Calculated properties

hexagonal Tm5MgIn3(10-10) slab (P6_3/mcm, #193) / DFT (r2SCAN) / surface energy 1.09 J/m2
Ti (P4132), (221) surface / DFT (r2SCAN) / surface energy 1.94 J/m2; vs measured: Ti (phase not stated): mean surface energy = 1.7 J/m² (high temperature, printed temperature unit doubtful)
orthorhombic ErFeRu(1 0 1) slab (Imma, #74) / r²SCAN+rVV10 / surface energy 2.19 J/m2
orthorhombic Th2ZnGa3(1 1 1) slab (Fmmm, #69) / r²SCAN+rVV10 / surface energy 1.50 J/m2
orthorhombic PtCd7Sb16(1 0 1) slab (I222, #23) / r²SCAN+rVV10 (remark: perhaps lowered by a distortion) / surface energy 0.42 J/m2
orthorhombic Zr2V3Si4(1 3 0) slab (Pnma, #62) / DFT (r2SCAN) / surface energy 2.45 J/m2
orthorhombic NaPbBi2(0 2 1) slab (Cmm2, #35) / DFT (r2SCAN) / surface energy 0.28 J/m2
tetragonal LaMn2Ge2(1 0 4) slab (I4/mmm, #139) / DFT (r2SCAN) / surface energy 1.12 J/m2
rhombohedral LiTaTeO6(11-23) slab (R3, #146) / DFT (r2SCAN) (remark: may be polar) / surface energy 1.43 J/m2
triclinic Pd13B2(0 1 0) slab (P-1, #2) / RPBE / surface energy 1.24 J/m2
orthorhombic Co3Ni13(0 0 1) slab (Amm2, #38) / DFT (r2SCAN) / surface energy 2.22 J/m2
tetragonal RbCuTe2(1 0 2) slab (P4/nmm, #129) / r²SCAN+rVV10 / surface energy 0.36 J/m2
hexagonal LaPt4B(10-10) slab (P6/mmm, #191) / DFT (r2SCAN) / surface energy 1.56 J/m2
trigonal Ti4VSi3(10-10) slab (P-31m, #162) / DFT (r2SCAN) / surface energy 2.43 J/m2
monoclinic Cu2CdGeTeSe3(0 0 1) slab (Cm, #8) / DFT (r2SCAN) / surface energy 0.30 J/m2
Ag3BiTe4 (P2/m), (001) surface / r²SCAN+rVV10 (remark: perhaps lowered by a distortion) / surface energy 0.31 J/m2
orthorhombic Ti4CuO2(0 0 1) slab (Cmcm, #63) / DFT (r2SCAN) / surface energy 1.84 J/m2
Sc12Al11SbN24 (Pm), (010) surface / DFT (r2SCAN) / surface energy 1.30 J/m2
monoclinic Sc6As2S(2 0 3) slab (C2/m, #12) / DFT (r2SCAN) / surface energy 1.05 J/m2
monoclinic Zn16Se15S(0 4 1) slab (Cm, #8) / DFT (r2SCAN) / surface energy 0.39 J/m2
orthorhombic Hf2CuSi4(1 3 1) slab (Cmcm, #63) / DFT-PBEsol / surface energy 2.04 J/m2
CaSnO3 (R-3), (0001) surface / DFT (r2SCAN) / surface energy 0.93 J/m2
orthorhombic TmNiC2(1 0 2) slab (Amm2, #38), ISPIN = 1 / DFT (r2SCAN) / surface energy 1.78 J/m2
monoclinic sodium tellurite(0 1 2) slab (P2_1/c, #14) / DFT (r2SCAN) / surface energy 0.30 J/m2
A15 Mo3Sn (Pm-3n), (100) surface / r²SCAN+rVV10 / surface energy 2.42 J/m2
orthorhombic Y3Si5(0 1 1) slab (Fdd2, #43) / DFT (r2SCAN) / surface energy 1.04 J/m2
rhombohedral Cu2Cd3P10(11-20) slab (R3m, #160) / r²SCAN+rVV10 / surface energy 0.89 J/m2
Bi2Ge2Se5 (P-3m1), (0001) surface / DFT (r2SCAN) / surface energy 0.04 J/m2
monoclinic La2Al7(3 1 -2) slab (C2/m, #12) / DFT (r2SCAN) / surface energy 0.96 J/m2
monoclinic lithium oxalate(1 0 0) slab (P2_1/c, #14) / DFT (r2SCAN) / surface energy 0.41 J/m2
tetragonal TiWCu(0 0 1) slab (P4/nmm, #129) / DFT (r2SCAN) / surface energy 2.13 J/m2
cubic NaSrHfSbO6(1 1 0) slab (F-43m, #216) / DFT (r2SCAN) / surface energy 1.52 J/m2